Computed values

Task: estimate the MS2 result for BaZn (Pm-3m).
Answer: density of states within about 0.4 eV of the Fermi level 0.825 states/eV per atom

Task: estimate the rVV10 result for PtSeTe (P21/m).
Answer: density of states within about 0.4 eV of the Fermi level 0.364 states/eV per atom

Q: What does DFT-PBEsol give for Cu3SbTe2S2 (Cmm2)?
A: The density of states within about 0.4 eV of the Fermi level is 0.512 states/eV per atom, the shear modulus (Hill average) is 10.57 GPa, the Young's modulus (Hill average) is 30.13 GPa, the highest zone-centre vibration of the computed cell is 293.1 cm⁻¹, the energy of mixing from Cu3SbS4 and Cu3SbTe4 in the P-43m structure is 37.57 meV/atom and the Poisson's ratio (Hill average) is 0.425.

Task: estimate the TM result for NiSc2In2 (Fmmm).
Answer: density of states within about 0.4 eV of the Fermi level 0.795 states/eV per atom